DFT results

Compound, Space group, Method, Remark, Alloy formation enthalpy from the C2/m parent compounds Nb₃Mo₂CrN₆ and Nb₃Mo₂CrC₆ [meV/atom]
Nb3Mo2CrC2N4, Cm, r2SCAN, doubtful: it includes the strain energy of another functional's geometry, -20.83